DFT results

compound	symmetry	system	theory	lowest optical phonon at the zone centre (negative if imaginary) [cm⁻¹]
rhombohedral Ir1 Sr1 Zn2	R3m, rhombohedral	-4.5% biaxial (0001) strain at constant perpendicular cell length	SevenNet-l3i5 (machine-learned potential)	81.07